Simulation summary

When P diffusion along the coincidence interface of Rh(111) with Al-terminated α-Al2O3(0001) (matched at 3:1 surface cells, rotated by 30°, Al2O3 strained by -2.2% and -2.2%) is calculated with DFT (r2SCAN) (remark: this method missed its lab check; an idealized interface; the cell's two interfaces act on each other across the thin layer), the activation energy including any defect formation (along [-101]) is 1.47 eV, the activation energy including any defect formation (along [1-21]) is 1.47 eV, the activation energy in the easiest direction minus the bulk's is -0.60 eV and the activation energy in the easiest direction minus the bulk's, plus the segregation energy is -1.46 eV. When B diffusion along the (10-12)[1-210] symmetric tilt grain boundary in hcp Ru is calculated with DFT (PBEsol) (remark: the same calculation in r2SCAN missed its lab check), the activation energy including any defect formation (along [1-210]) is 0.89 eV, the activation energy including any defect formation (along [10-1-1]) is 2.64 eV, the activation energy in the easiest direction minus the bulk's is -0.92 eV and the activation energy in the easiest direction minus the bulk's, plus the segregation energy is -1.93 eV.